Q: What does r2SCAN+rVV10 give for the reaction La-O + HF → La-F + H-O of one molecule with one La-O bond in amorphous phase of La₂Hf₂O₇ (reacting bond 2.28 Å, picked for a low product, attacked La CN(O) = 7, leaving O CN(La) = 3, angles to the bond 91°/147°, in the product) (remark: a learned potential made the glass; other bonds change too; the molecule falls apart with no barrier)?
A: The partial charge of the attacked lanthanum from Bader analysis is 2.17 e, the Bader effective charge of the departing O atom is -1.33 e, the q_Bader(F of the molecule) is -0.82 e and the atoms-in-molecules (AIM) net charge of the transferred hydrogen is 0.57 e.

Task: estimate the r2SCAN+rVV10 result for the reaction La-O + H2 → La-H + H-O of one molecule with one La-O bond in amorphous La2O3 (at one 2.41 Å bond picked as typical, with the attacked La bonded to 7 O, and the leaving O to 3 La at angles of 104° and 122° to the bond, before the molecule comes) (remark: a learned potential made the glass).
Answer: partial charge of the attacked lanthanum from Bader analysis 2.09 e and Bader effective charge of the departing O atom -1.36 e